{"formula": "ReFeP", "sg": "Pnma", "case": "(010) slab, film 5.6 angstroms in thickness", "xc": "PBEsol+DMFT", "maximum PM-phase persistent d-shell moment [μ_B]": 1.048, "highest instantaneous on-site magnetic moment of the d electrons [μ_B]": 1.976, "quasiparticle mass enhancement factor m*/mb": 1.815}
{"formula": "FePdSb4", "sg": "P21/c", "xc": "DFT (PBEsol)", "density of states N(E) averaged over approximately EF ± 0.4 eV [states/eV per atom]": 0.662, "G_VRH [GPa]": 34.88, "isotropic Young's modulus in the Voigt–Reuss–Hill (VRH) scheme [GPa]": 94.12, "ν_VRH": 0.349, "speed of sound (longitudinal, polycrystalline) [km s⁻¹]": 4.210, "transverse elastic wave velocity in the polycrystal [km s⁻¹]": 2.028}
{"formula": "Sc3CrS6", "sg": "R-3", "xc": "HSE06 hybrid DFT", "computed largest eigenvalue gap in the neighborhood of the Fermi level [eV]": 1.694, "computed gap between the highest occupied and lowest unoccupied levels [eV]": 1.694, "largest local magnetic moment (spin contribution) [μ_B]": 2.941}
{"formula": "Pd6Pt2In", "sg": "Immm", "xc": "DFT (PBEsol)", "density of states N(E) averaged over approximately EF ± 0.4 eV [states/eV per atom]": 1.059, "G_VRH [GPa]": 61.88, "isotropic Young's modulus in the Voigt–Reuss–Hill (VRH) scheme [GPa]": 168.9, "frequency of the highest optical mode at Γ in the computed cell [cm⁻¹]": 200.7, "mixing enthalpy with respect to I4/mmm Pt8In and I4/mmm Pd8In [meV atom⁻¹]": -18.45, "ν_VRH": 0.365}
{"formula": "Ag2Ga2STe3", "sg": "C2", "case": "As dopant on a Te site (site 1 of 2), 1 of 12 replaced", "xc": "MACE-MPA-0 (machine-learned potential)", "substitutional energy [eV]": 0.8}
{"formula": "SrPtZn", "sg": "Pnma", "case": "(010) slab, film 4.4 angstroms in thickness", "xc": "r2SCAN meta-GGA", "density of states N(E) averaged over approximately EF ± 0.2 eV [states/eV per atom]": 0.246}
{"formula": "Ba2SrCaO4", "sg": "P4/mmm", "xc": "rSCAN", "computed energy gap [eV]": 2.5}
{"formula": "K2PdS2", "sg": "Pbam", "xc": "DFT (PBEsol)", "average electron effective mass [m_e]": 0.75}
{"formula": "Cu2AlTeSe2", "sg": "Cmc21", "case": "(110) slab, film 11.9 angstroms in thickness", "xc": "mBEEF", "density of states N(E) averaged over approximately EF ± 0.2 eV [states/eV per atom]": 0.606}
{"formula": "LaPtGa2Al", "sg": "Imm2", "xc": "PET-OMat-S (machine-learned potential)", "minimum optical phonon frequency ω_min at the Γ point (imaginary modes negative) [cm⁻¹]": 64.50}
{"formula": "D019 Ti3Sn", "sg": "P63/mmc", "case": "Bi dopant on a Sn site, 1 of 6 replaced", "xc": "r2SCAN meta-GGA", "substitutional energy [eV]": 0.8}
{"formula": "PtCuAl", "sg": "P-3m1", "case": "Ni dopant on a Pt site, 1 of 12 replaced", "xc": "r2SCAN meta-GGA", "density of states N(E) averaged over approximately EF ± 0.4 eV [states/eV per atom]": 0.336}
{"formula": "CdZn2S2Te", "sg": "P3m1", "case": "neutral Zn vacancy (next to 3 S and 1 Te), 24-atom cell, from the pure elements", "xc": "PET-MAD-S 1.6+D3(BJ) (machine-learned potential)", "energy of formation [eV]": 3.0}
{"formula": "Mg2InBi", "sg": "P4/mmm", "case": "Sn dopant on a Bi site, 1 of 8 replaced", "xc": "r2SCAN meta-GGA", "density of states N(E) averaged over approximately EF ± 0.4 eV [states/eV per atom]": 0.352}
{"formula": "MgTl2SiTe4", "sg": "I-42m", "xc": "HSE06 hybrid DFT", "computed direct band gap [eV]": 1.154, "harmonic average of the effective mass of holes over crystal directions [m_e]": 0.504}
{"formula": "PbSe2", "sg": "I4/mcm", "case": "Cl substituting for Se, 1 in 16", "xc": "optB88-vdW", "computed gap between the highest occupied and lowest unoccupied levels [eV]": 0.000}
{"formula": "ordered Rb0.8K0.2F", "sg": "I4/m", "case": "Sr dopant on a Rb site, 1 of 12 replaced", "xc": "DFT (PBEsol)", "computed largest eigenvalue gap in the neighborhood of the Fermi level [eV]": 5.335, "computed gap between the highest occupied and lowest unoccupied levels [eV]": 0.000}
{"formula": "VAlO3", "sg": "P21/m", "xc": "PET-OMat-S (machine-learned potential)", "remark": "not the ground state", "G_VRH [GPa]": 72.05, "isotropic Young's modulus in the Voigt–Reuss–Hill (VRH) scheme [GPa]": 182.9, "ν_VRH": 0.269, "speed of sound (longitudinal, polycrystalline) [km s⁻¹]": 7.852, "transverse elastic wave velocity in the polycrystal [km s⁻¹]": 4.413, "θD from elastic constants [K]": 651.4}
{"formula": "LaBiAl2O6", "sg": "R3", "case": "Ti dopant on a Bi site, 1 of 4 replaced", "xc": "TASK", "total spin magnetic moment of the cell [μ_B]": 0.999, "largest local magnetic moment (spin contribution) [μ_B]": 0.967}
{"formula": "CrPt6In", "sg": "P4/mmm", "case": "Sn dopant on an In site, 1 of 4 replaced", "xc": "r2SCAN meta-GGA", "density of states N(E) averaged over approximately EF ± 0.4 eV [states/eV per atom]": 0.884, "electron spin polarization in an energy window around EF [%]": 38.96, "total spin magnetic moment of the cell [μ_B]": 12.28, "largest local magnetic moment (spin contribution) [μ_B]": 3.161}
{"formula": "V8Rh", "sg": "I4/mmm", "xc": "r2SCAN+rVV10", "density of states N(E) averaged over approximately EF ± 0.4 eV [states/eV per atom]": 1.105}
{"formula": "U2O2Cl5", "sg": "Cmmm", "xc": "r2SCAN meta-GGA", "largest local magnetic moment (spin contribution) [μ_B]": 1.231}
{"formula": "NiCu5Al2", "sg": "Fddd", "case": "Hg dopant on an Al site, 1 of 8 replaced", "xc": "r2SCAN meta-GGA", "substitutional energy [eV]": 1.7}
{"formula": "ScVO3", "sg": "R-3", "case": "(11-20) surface, 7.7 Å film", "xc": "DFT (PBEsol)", "surface energy γ [J/m2]": 1.4}
{"formula": "BaNi3Zn2", "sg": "P6/mmm", "xc": "OFR2", "remark": "doubtful: it includes the strain energy of another functional's geometry", "E_form [eV/atom]": -0.1}
{"formula": "Ag2CoSn3Se8", "sg": "R-3m", "xc": "PBEsol+DMFT", "maximum PM-phase persistent d-shell moment [μ_B]": 0.685, "highest instantaneous on-site magnetic moment of the d electrons [μ_B]": 1.505}
{"formula": "ScInO3", "sg": "R3", "case": "Cd dopant on an In site (site 1 of 2), 1 of 8 replaced", "xc": "HSE06 hybrid DFT", "computed largest eigenvalue gap in the neighborhood of the Fermi level [eV]": 3.782, "computed gap between the highest occupied and lowest unoccupied levels [eV]": 0.000, "total spin magnetic moment of the cell [μ_B]": 1, "largest local magnetic moment (spin contribution) [μ_B]": 0.152}
{"formula": "Hf4CuP", "sg": "P4/mcc", "xc": "DFT (PBEsol)", "density of states N(E) averaged over approximately EF ± 0.4 eV [states/eV per atom]": 0.811}
{"formula": "Mg2Cd3Te5", "sg": "I-4m2", "case": "(100) surface, 9.2 Å film", "xc": "HSE06 hybrid DFT", "ionization potential (IP) [eV]": 6.0}
{"formula": "Ca2SnO4", "sg": "Pbam", "case": "Te substituting for Sn, 1 in 8", "xc": "DFT (PBEsol)", "substitutional energy [eV]": 2.6}
{"formula": "Fr2AlSb2", "sg": "C2/c", "xc": "r2SCAN+D3(BJ)-ATM", "density of states N(E) averaged over approximately EF ± 0.4 eV [states/eV per atom]": 0.784}
{"formula": "ScIn2AlN4", "sg": "R3m", "case": "Ge dopant on an Al site, 1 of 4 replaced", "xc": "DFT (PBEsol)", "substitutional energy [eV]": 3.5}